Simulation summary

Formula	Symmetry	Case	Theory	Remark	Ionization energy [eV]
Cs2SiF6	Fm-3m	(110) surface, 6.3 Å film	HSE06@PBE	-	9.5
hexagonal HfSiC2 (11-20)	P63mc	8.3-Å-thick slab	HSE06@PBE	-	4.2
Zr4N4Cl3Br	-	neutral Br-on-Cl antisite (site 2 of 2) in a sheet, supercell size: 36 atoms	HSE03	doubtful	7.1
hexagonal boron nitride	P-6m2	2D sheet, layer count 4	rVV10	doubtful	5.9